First-principles data

| formula | symmetry | system | functional | remark | density of states within about 0.4 eV of the Fermi level [states/eV per atom] |
|---|---|---|---|---|---|
| HfNi2Si2 | I4/mmm | Sb substituting for Ni, 1 in 10 | MS0 | - | 0.367 |
| Al7Nb6 | R-3m | - | r2SCAN | - | 0.568 |
| Al10Cu2Pt3 | C2/m | neutral Pt on the Al site (Pt_Al) (site 1 of 5), 45-atom host supercell | r2SCAN | - | 0.355 |
| AuGa5Ti6 | Immm | Sc substituting for Ti (Sc_Ti) (next to 2 Au, 6 Ga and 4 Ti), substitution level 1/18 | HSE06 | - | 0.589 |
| MgPd7Sb2As2 | C2/m | P substituting for As, 1 in 8 | r²SCAN+rVV10+SOC | - | 0.424 |
| Mg4N8Nb3Zr | R-3m | neutral Mg vacancy (V_Mg) (site 1 of 2), 32-atom host supercell | HSE06 | doubtful: the average over energy may be far from the value at the Fermi level itself, and can even change the other way | 0.201 |
| ordered Ta1.5Nb0.5Mo | P4/mmm | neutral Nb on the Ta site (Nb_Ta) (14-fold site), 24-atom host supercell | r2SCAN | - | 0.960 |
| GaHf5Sb3 | P6_3/mcm | Pb substituting for Sb (Pb_Sb), substitution level 1/12 | MS0 | - | 0.404 |